When NaAuH2S2 [Pm, monoclinic] (fixed NaAgH2S2 cell) is calculated with PBE0, the calculated bandgap is 2.7 eV.

We ran hybrid DFT (HSE06) on VMoBr6 [R-3, rhombohedral] and found that its calculated bandgap is 1.5 eV.